Computed values

Task: estimate the DD-RSH-CAM + a hydrogenic model with r2SCAN's band mass result for a K interstitial defect (K_i) in GaAlSb2 [P-4m2] (ordered alloy) (remark: a lower state may be missing; spin-orbit coupling matters here, and is left out; this method missed its lab check).
Answer: (+1/0) thermodynamic transition level above the valence band edge 1.15 eV and (+1/0) thermodynamic transition level below the conduction band edge 0.01 eV

Q: What does ωB97M-V//r2SCAN+rVV10 give for the ligand transfer F* + SnCl4 → Cl* + SnFCl3, which hands Cl to a top Hf atom (originally bonded to 5 F and 3 O) on m-HfO2(-111) fluorinated to 18.3 F per nm² (lateral cell area of 1.31 nm²) (remark: r2SCAN+rVV10 missed its lab check on barriers; a higher saddle may lie on the way; a lower path may exist; the saddle may be that of another motion; the starting site has a lower form; the surface is metastable, as it has a lower form)?
A: The activation energy Ea, referenced to the adsorbed state is 0.78 eV, the relative energy of the transition state, with the separated reactants as zero is 0.18 eV and the activation energy of the reverse reaction, measured from the adsorbed products is 0.69 eV.

Q: What does r2SCAN+rVV10 give for a single Co adatom at a close-packed step of Mo(110) (remark: functionals disagree on its spin; the slab's magnetism may be an artefact)?
A: The energy at the lower step edge relative to the terrace is -0.547 eV.

Q: What does PBE0-D3(BJ) on r2SCAN+rVV10 geometries give for one He atom in LaAlO3 in non-crystalline form (at one cell's bottleneck, in a ring of 3 Al, 1 La and 4 O atoms, centred 2.04 Å from the nearest atom of the undisturbed glass, closest contact He to O 2.20 Å) (remark: not checked against measurements; a learned potential made the glass)?
A: The permeation barrier (highest point on the lowest-barrier path through the glass, relative to the free gas) is 1.07 eV.

Q: What does DFT-HSE06 give for Hf on Si's site near the interface of monoclinic HfO2(001) on amorphous SiO2 (z = 1.6 Å into a-SiO2 (z = 0 at interface 2), bonding neighbors: 4 O) (remark: one site in one model)?
A: The total spin magnetization in charge state 0 is 0.00 μ_B, the nearest-neighbor distance of the Hf atom, to O, charge state 0 is 1.901 angstrom and the IAO charge of the Hf atom, charge state 0 is 1.59 e.

Q: What does transition-state theory with Eckart tunneling on ωB97M-V//ωB97X-D3(BJ) give for the gas-phase abstraction WOF4 + SiCl3 → WOF3 + SiCl3F (remark: not checked against measurements; strong spin-orbit coupling is left out)?
A: The log10 of the ratio of reaction rate to collision rate at 100 °C in the high-pressure limit is -8.7, the log10 of the ratio of reaction rate to collision rate at 200 °C in the high-pressure limit is -8.0, the log10 of the ratio of reaction rate to collision rate at 300 °C in the high-pressure limit is -7.6 and the log10 of the ratio of reaction rate to collision rate at 400 °C in the high-pressure limit is -7.2.

Q: What does HSE06 ΔSCF on r2SCAN+rVV10 geometries give for an N atom (bonded to H and 2 C; donating an H bond to O) of intact adsorbed pyrrole on TiO2(101) (anatase, clean surface) (adsorption density 0.86 nm⁻²) (remark: not checked against measurements)?
A: The core-level N 1s binding-energy shift (relative to N bonded to H and 2 C in gaseous pyrrole) is -0.70 eV.

Task: estimate the r2SCAN+rVV10 result for Pca2₁ Hf0.5Zr0.5O2 with Ge on 3.12% and Ti on 3.12% of the cation sites (zero stress, one Hf15Zr15GeTiO64 SQS supercell, coherent switching, oxygen moving across the cation planes, Pbcm pathway).
Answer: average relative displacement of anions and cations on polarization reversal 0.741 angstrom and Z* of an anion averaged over its travel -2.04 e

Task: estimate the LAK on r2SCAN geometries result for an O atom (bonded to 1 In and 2 Ga; 3.66 Å from the defect) at interstitial H (charge +1; as a hydroxyl; nearest metals Zn at 2.4 Å, Zn at 2.4 Å, In at 2.6 Å, Ga at 2.7 Å and In at 2.9 Å) in amorphous phase of In-Ga-Zn-O with 5:1:6 cation stoichiometry (remark: such values missed their lab check; a learned potential made the glass).
Answer: oxygen-17 quadrupolar coupling C_Q 5.11 MHz

Task: estimate the DFT-r2SCAN result for brittle cleavage parallel to the (100) crystallographic plane of boron nitride [F-43m] (cleaved between atomic layers 0.90 Å apart, one surface B-terminated and the other N-terminated) (remark: not checked against measurements).
Answer: theoretical cohesive strength for rigid-block separation 187.9 GPa and crack opening at the maximum of the traction–separation curve 0.55 angstrom

Task: estimate the r2SCAN+rVV10 result for the band of the twist of CH2 bonded to two C (mixed with the wag of CH2 bonded to two C; C-C stretch of CH2 bonded to two C; the higher in wavenumber of 2 such; 2 modes per cell) at the reacting site after the step Ru(chd)(CO)3 → Ru(chd)(CO)2* + CO (chd = 1,3-cyclohexadiene) on OH-terminated α-Al2O3(0001) with 15.3 bridging OH nm⁻² (lateral cell size 1.4 nm²) (remark: such values missed their lab check in r2SCAN+rVV10; the product may have lower forms).
Answer: intensity-weighted harmonic frequency ΣI_iω_i/ΣI_i 1271 cm^-1

Q: What does PBEsol on r2SCAN geometries give for Rh on C's site in W2C [P-31m] (the lowest of the inequivalent sites, rich limits set by the pure elements or spontaneous vacancies, ignoring other compounds) (remark: not checked against measurements)?
A: The heat of solution of bulk rhodium at the W-rich limit is 4.28 eV and the heat of solution of bulk rhodium at the C-rich limit is 4.49 eV.

Task: estimate the HSE06 ΔSCF on r2SCAN+rVV10 geometries result for a Si atom (in C2H7Si; bonded to H and 2 C, and to N of the surface) of reacted SiHMe3 (split into C2H7Si (on N and Si) and CH3 (on Si)) on bare β-Si3N4(0001) (coverage 0.67 per nm²) (remark: not checked against measurements; the surface is metastable, as it has a lower form; other products may be lower).
Answer: core-level Si 2p3/2 binding-energy shift (relative to Si bonded to H and 3 C in gaseous SiHMe3) 1.39 eV

Task: estimate the PBEsol on HSE06 geometries result for an Y dopant on a Ge site (Y_Ge) in rutile germania [P4_2/mnm] (charge 0, spin 1/2, about Cs symmetry, nucleus: Ge with 6 O at 1.79 to 1.93 Å, 1.93 Å from the atom with the most spin).
Answer: ⁷³Ge quadrupolar coupling constant 22.2 MHz and Voronoi atomic spin population ρ -0.005 electrons

Q: What does r2SCAN with a full core hole give for the mean spectrum of 8 random O atoms in amorphous In-Ga-Zn oxide (In:Ga:Zn = 1:4:1) (defect-free, quenched sample 3, 1 eV broadening, energy scale calibrated to ZnO's measured peak) (remark: not checked against measurements; a learned potential made the glass)?
A: The O K-edge absorption cross section at the 1st of 2 peaks is 1.00 Mb and the O K-edge absorption cross section at the 2nd of 2 peaks is 0.78 Mb.

Task: estimate the DFT-r2SCAN result for an O atom (bonded to 3 Ga at 1.85 to 1.89 Å) (the 3rd highest in coupling of 4 such) in amorphous Ga-Zn oxide (Ga:Zn = 5:1) (defect-free, quenched sample 8) (remark: such values missed their lab check; a learned potential made the glass).
Answer: oxygen-17 quadrupolar coupling C_Q 5.73 MHz and electric field gradient asymmetry parameter 0.17

Task: estimate the HSE06 on r2SCAN geometries result for an O atom (bonded to 2 In and 2 Zn; 3.59 Å from the defect) at interstitial H (charge +1; as a hydroxyl; nearest metals In at 2.7 Å, In at 2.8 Å, In at 3.0 Å, Ga at 3.2 Å and Ga at 3.3 Å) in low-density amorphous InGaZnO4 (5.53 g/cm³) (remark: such values missed their lab check; a learned potential made the glass; includes a lasting rearrangement of the glass).
Answer: oxygen-17 quadrupolar coupling C_Q -2.12 MHz

Task: estimate the HISS result for a near-interface Si_C defect in Al2O3/4H-SiC(0001) (4H-SiC(000-1) C face against Al2O3, interface 2, 5.8 Å into the 4H-SiC, 4 Si nearest neighbours) (remark: one site in one model; the same calculation in HSE06 missed its lab check).
Answer: effective electron correlation energy, U_eff, of the defect in charge state +1 0.67 eV

Task: estimate the transition-state theory on RPBE with r2SCAN+rVV10's prefactor result for a stepped W(110) surface with a single Sn adatom at a close-packed step (remark: the same calculation in r2SCAN+rVV10 missed its lab check on barriers).
Answer: interlayer mass-transport rate per path, hopping mechanism, downward, at 25 °C 61 s⁻¹, interlayer mass-transport rate per path, hopping mechanism, downward, at 100 °C 7900 s⁻¹, interlayer mass-transport rate per path, hopping mechanism, downward, at 250 °C 2e+06 s⁻¹ and interlayer mass-transport rate per path, hopping mechanism, downward, at 400 °C 4.4e+07 s⁻¹

Q: What does binary-encounter-Bethe (BEB) theory on Hartree-Fock orbitals with an ωB97M-V threshold give for gaseous SnF(NH2)2 (name: diamidofluorotin) (remark: this method missed its lab check)?
A: The peak electron-impact total ionization cross section (TICS) is 9.28 Å².

Q: What does HSE06 ΔSCF give for a Ga atom (bonded to 3 N at 1.93 to 1.94 Å; 2.0 Å from the defect's centre; 6.2 Å into the GaN from the interface at the Ga face (0001) of GaN) at an N vacancy (charge +1; 6.2 Å into the GaN from the interface at the N face (000-1) of GaN) in a stack of epitaxial Al0.25Ga0.75N on GaN(0001) with no misfit strain relaxation (remark: atoms' shifts narrowly missed their lab check; one small model of the interface; the alloy is an ordered stand-in)?
A: The Ga 2p core-level shift relative to the mean binding energy inside defect-free GaN is 0.60 eV.

Q: What does DFT-r2SCAN give for an O atom (bonded to 2 In and 2 Ga; 2.84 Å from the defect) at interstitial H (charge -1; as H on metal; nearest metals Ga at 1.6 Å, Ga at 2.9 Å, In at 2.9 Å, In at 3.0 Å and Ga at 3.2 Å) in amorphous In-Ga oxide (In:Ga = 3:1) (remark: such values missed their lab check; a learned potential made the glass; usually not the lowest form at this charge)?
A: The oxygen-17 quadrupolar coupling C_Q is -2.94 MHz and the electric field gradient asymmetry parameter is 0.87.

Task: estimate the PBE0-D3(BJ)//ωB97X-D3(BJ) result for the product complex of the gas-phase protolysis Ti(N(CH3)2)2Cl2 + HCl → Ti(N(CH3)2)Cl3 + HN(CH3)2 (singlet spin state) (remark: not checked against measurements).
Answer: relative enthalpy at 298 K (vs. separated reactants) -121.7 kJ mol⁻¹

Q: What does ωB97M-V/SMD//B3LYP-D4 with no outer waters give for aqueous [Ti(C6H4O2)(OH)(H2O)4]⁺ (pentagonal bipyramidal, singlet, ligand bound by 2 phenolic O; ligand, in any protonation state: catecholate)?
A: The HOMO level is -8.073 eV, the LUMO energy (may be a diffuse state) is -0.089 eV, the continuum solvation energy is -341.0 kJ mol⁻¹ and the dipole moment about the center of mass is 17.31 D.